First-principles data

Within DFT-PBEsol, monoclinic CsH5KN (space group Cm) is found to have a static εr of 7.0. Within DFT-PBEsol, Ca2BiPO6 (space group Cmc21) is found to have a static εr of 12.2. Within DFT-PBEsol, monoclinic Li2MgSSiTe3 (space group Cm) is found to have a static εr of 8.6. triclinic ordered LaAl0.25Ga0.75O3 (space group P-1) was studied in DFT-PBEsol, where its static εr equals 27.7. trigonal Pb2SrTe3 (space group P-3m1) was studied in DFT-PBEsol (remark: doubtful), where its static εr equals 45.3. Within DFT-PBEsol, monoclinic ordered Sr0.5Ca0.5WO4 (space group P2) is found to have a static εr of 15.0. Measurements on LaLuO3 (perovskite, Pnma) find a static permittivity of 22 (single crystal). Within DFT-PBEsol, LaLuO3 (space group P63/mmc) is found to have a static εr of 18.5. monoclinic CaCdO4SnZn (space group Pm) was studied in DFT-PBEsol (remark: doubtful), where its static εr equals 12.1.